triclinic K2SbAs3Te2 in P-1 by r2SCAN+rVV10 => heat of formation -0.5 eV per atom
Cs2VSb2 in Ibam by r2SCAN+rVV10 => heat of formation -0.5 eV per atom